Re3TaTi2 (P3m1, no. 156) by M06-SX => calculated band gap 0.00 eV